DFT results

crystal	symmetry	functional	result
V3Zr	Fm-3m	SevenNet-0 (machine-learned potential)	formation enthalpy 0.25 eV/atom
PbHg2	P6/mmm	PBEsol	mass per unit volume 13.30 g/cm3; mean nearest-neighbour (NN) spacing 3.082 Å; cell length a 5.074 Å; c lattice constant 3.408 Å; mean distance between the lead site and the 14 closest atoms 3.392 Å